Calculated properties

With r2SCAN, we obtain for InAu2Np in No. 225 a largest atom-resolved magnetic moment of 3.71 μ_B, a saturation magnetization of 0.00 T, an absolute value of the spin polarization at EF of 0.0 % and a ferromagnetic stabilization energy relative to the lowest competing magnetic order of -104 meV per magnetic atom.
With PET-OMat, quasi-harmonic to first order, on a structure that the potential relaxed and DFT didn't, we obtain for Ti2ZrYSi2 in No. 129 an average linear thermal expansion coefficient at 300 K (machine-learning potential) of 9.4 ppm/°C, a mean αL (ML potential, 300–1000 K) of 10.1 ppm/°C, a thermodynamic Grüneisen parameter at 300 K computed with a machine-learned interatomic potential of 1.36, a constant-volume temperature derivative of pressure at 300 K from a machine-learned force field of 2.68 MPa/K, an axial thermal expansivity along a at T = 300 K using a machine-learned force field of 8.4 ppm/°C and a linear thermal expansivity parallel to b at T = 300 K (machine-learned force field) of 8.4 ppm/°C.
Calculations on the (11-22) surface plane of AlBaSi in No. 187 with r²SCAN+rVV10 yield a work function φ of 3.1 eV.
Calculations on H3CO–Si(NH)–CH2–Si–H dimers at +1.5% strain with VASP (PBE, half hole) yield an oxygen 1s binding-energy shift ΔEB of 0.22 eV and a left-atom Si 2p core level shift of 1.14 eV.
When ScN (Fm-3m) is measured, the formation enthalpy is -75 kcal/mol (298 K). With r2SCAN, we obtain for cubic ScN a formation enthalpy of -2.2 eV per atom.
With VASP (PBEsol with hybrid band edges), we obtain for aluminum-doped 4H-SiC with a doping concentration of 10^20.7 cm⁻³, annealed at 1200 °C after growth at 2200 °C, an anion share of 0.5 and a hydrogen pressure of 10^−1 bar (remark: hydrogen from H2 or its compound with the anion, whichever gives it the lower chemical potential; in holes, at the solubility limit) a log10 doping limit (cm⁻³) of 17.60.
Calculations on Ga2HgSeS3 in No. 1 with HSE06+D3 yield a calculated smallest direct band-gap energy Eg,dir of 2.51 eV, a calculated density of 5.42 g/cm^3 and an energy above the lowest-energy combination of other phases of 3 meV atom⁻¹.
Calculations on SiEt3(SMe), 300 °C with B3LYP-D3(BJ) energies with OrbMol vibrations in transition-state theory yield a log10 of the selectivity ratio in favor of oxide of -0.90.
With r²SCAN+rVV10, we obtain for the (010) surface of Y2CdSe4 in P2/c a surface formation energy of 0.3 J/m2.
Calculations on InYSe2 in No. 194 with r2SCAN yield a calculated density of 5.25 g/cm^3 and an atomisation energy per atom of 4.40 eV per atom.
Calculations on KCu3Te2 in C2/m with r²SCAN+rVV10 yield a magnetic moment per atom of 0.0 Bohr magnetons per atom.
With HSE06+D3, we obtain for CdBaI4 in No. 125 a formation enthalpy of -1.3 eV per atom.
With r2SCAN, we obtain for elpasolite YNaRb2F6 in No. 225 a magnetic moment per atom of 0.0 Bohr magnetons per atom.
Calculations on InAs on Ga2AsSb at +1.5% strain, cation first with PBEsol yield a magnitude of the barrier strain of 1.85 %.
Calculations on ScSrSb in No. 129 with r²SCAN+rVV10 yield a largest atom-resolved magnetic moment of 0.80 μ_B, a saturation magnetization of 0.22 T, an absolute value of the spin polarization at EF of 23 % and a ferromagnetic stabilization energy relative to the lowest competing magnetic order of 8.2 meV per magnetic atom.
Calculations on a helium interstitial (He_{i}) in Sn2AlNb4Ti in No. 140 with PBEsol yield an Eb of one added He atom of -2.77 eV, a change in cell volume induced by one extra helium atom of 5.2 Å^3 and a change in total cell magnetisation on addition of one helium atom of 0.00 μ_B.
Calculations on sulvanite-type TaCu3Se4 in No. 215 with r2SCAN yield a calculated density of 6.27 g/cm^3, an energy above the lowest-energy combination of other phases of -90 meV atom⁻¹ and an atomisation energy per atom of 4.32 eV per atom.
Calculations on the (010) surface plane of Nb2BaO6 in No. 55 with r²SCAN+rVV10 yield a χ (semilocal DFT) of 2.76 eV and a semilocal IP of 5.86 eV.
With r2SCAN, we obtain for Ba2LaScO5 in Ima2 a magnetic moment per atom of 0.0 Bohr magnetons per atom.
With PBE, we obtain for CsNi2Si2 in I4/mmm a magnetic moment per atom of 0.0 Bohr magnetons per atom.
With RPBE, we obtain for the (001) surface of PrZrGe in I4/mmm (remark: on (001), nearest to Pr) a DFT-RPBE energy of side-by-side NH3 dissociation products of -0.91 eV.
With vdW-DF3-opt2, we obtain for tetragonal BiOI in No. 129 a formation enthalpy of -1.1 eV per atom.
Measurements on Zn3BO7P (Cm) find a density of 4.442 g/cm³ (monoclinic, calculated from X-ray cell). With r2SCAN, we obtain for Zn3BO7P in No. 8 a calculated density of 4.42 g/cm^3, an energy above the lowest-energy combination of other phases of 2 meV atom⁻¹ and an atomisation energy per atom of 4.91 eV per atom.
Calculations on Zr3Si5-contacted silicon with 1/3 Zn occupancy of plane 1 at a doping level of 3×10²⁰/cm³ with our DFT code (PBE) yield a work per unit area to separate the interface into two free surfaces of 2.60 J/m2, a depth of EF in the slab's own bands of 0.00 eV, a log₁₀ of the contact resistivity for n-type doping of -9.25 Ω cm² and a decimal logarithm of the specific contact resistivity ρc on the p-doped semiconductor of -8.71 Ω cm².
With r²SCAN+rVV10, we obtain for CaBaAs in No. 139 a magnetic moment per atom of 0.0 Bohr magnetons per atom.
With HSE06, we obtain for Lu9Na5K4O18 in No. 164 a calculated electronic band gap of 5.5 eV.
Calculations on ordered CdTe0.25S0.75 in No. 215 with r²SCAN+rVV10 yield a formation enthalpy of -0.7 eV per atom.
Calculations on HfSr2O4 in No. 61 with DD-r²SCANH with spin-orbit coupling yield an energy by which the lowest direct gap exceeds the band gap with the DD-r2SCANH functional of 0.04 eV.
With PBE, we obtain for the Br–Si(O)–S–Si–H dimer under a strain of +1% a combined strain and steric hindrance energy of 0.89 eV per dimer and an ionization energy of 5.41 eV.
As measured, SiO2 (hexagonal) has a density of 2650 kg/m³ (298 K). As measured, SiO2 (phase not stated) has a cohesive energy of 6.41 eV per atom. Calculations on pure-silica chabazite (SiO2) in R-3m with r2SCAN yield a calculated density of 1.51 g/cm^3, an energy above the lowest-energy combination of other phases of 21 meV atom⁻¹ and an atomisation energy per atom of 6.45 eV per atom.
Calculations on ScY3O6 in No. 148 with r2SCAN yield a calculated density of 4.80 g/cm^3, an energy above the lowest-energy combination of other phases of -5 meV atom⁻¹ and an atomisation energy per atom of 7.22 eV per atom.
With BEEF-vdW, we obtain for Gd3O4I in No. 119 a calculated electronic band gap of 2.3 eV.